First-principles data

Q: What does DFT-r2SCAN give for Ba2PdAg3In4 [P-4m2]?
A: The width of hyperbolic range is 0.00 eV and the mean interband ε2 from 800 to 2500 nm is 37.

Q: What does DFT-r2SCAN give for intermetallic CaCuAu [P-6m2]?
A: The width of hyperbolic range is 0.39 eV and the mean interband ε2 from 800 to 2500 nm is 11.

Q: What does DFT-r2SCAN give for CuZnSb2 (copper zinc antimonide) [Amm2]?
A: The width of hyperbolic range is 2.15 eV and the mean interband ε2 from 800 to 2500 nm is 17.

Task: estimate the r2SCAN+U result for YbFe2O4 (ytterbium iron oxide) [C2/m].
Answer: width of hyperbolic range 0.85 eV and mean interband ε2 from 800 to 2500 nm 0.20

Q: What does DFT-r2SCAN give for NdPd2Si (neodymium palladium silicide) [Pnma]?
A: The width of hyperbolic range is 0.00 eV and the mean interband ε2 from 800 to 2500 nm is 32.

Task: estimate the DFT-r2SCAN result for intermetallic Sr3Pd7Al2 [R-3m].
Answer: width of hyperbolic range 0.00 eV and mean interband ε2 from 800 to 2500 nm 37

Task: estimate the DFT-r2SCAN result for Ru [R-3m].
Answer: width of hyperbolic range 0.00 eV and mean interband ε2 from 800 to 2500 nm 69

Q: What does DFT-r2SCAN give for Ti5Si2Te2 [Cmce]?
A: The width of hyperbolic range is 0.00 eV and the mean interband ε2 from 800 to 2500 nm is 42.

Task: estimate the DFT-r2SCAN result for intermetallic YNi4Zn2 [I4/mmm].
Answer: width of hyperbolic range 0.00 eV and mean interband ε2 from 800 to 2500 nm 45

Q: What does DFT-r2SCAN give for intermetallic BaPtPb3 [I4mm]?
A: The width of hyperbolic range is 0.00 eV and the mean interband ε2 from 800 to 2500 nm is 26.

Q: What does DFT-r2SCAN give for intermetallic Ba2ScPt4Sn3 [P-4m2]?
A: The width of hyperbolic range is 0.00 eV and the mean interband ε2 from 800 to 2500 nm is 33.

Task: estimate the DFT-r2SCAN result for intermetallic LaAu4Zn2 [I4/mmm].
Answer: width of hyperbolic range 0.00 eV and mean interband ε2 from 800 to 2500 nm 31

Q: What does DFT-r2SCAN give for intermetallic Ca2Cu2Ag [P4/mbm]?
A: The width of hyperbolic range is 0.00 eV and the mean interband ε2 from 800 to 2500 nm is 35.

Q: What does DFT-r2SCAN give for Sc9Mg5Ni4 [P4/mmm]?
A: The width of hyperbolic range is 0.00 eV and the mean interband ε2 from 800 to 2500 nm is 41.

Task: estimate the DFT-r2SCAN result for CaSc4S6 (calcium scandium sulfide) [Cmcm].
Answer: width of hyperbolic range 0.74 eV and mean interband ε2 from 800 to 2500 nm 7.5

Q: What does DFT-r2SCAN give for intermetallic BaMg2Ag3 [Cmcm]?
A: The width of hyperbolic range is 0.00 eV and the mean interband ε2 from 800 to 2500 nm is 47.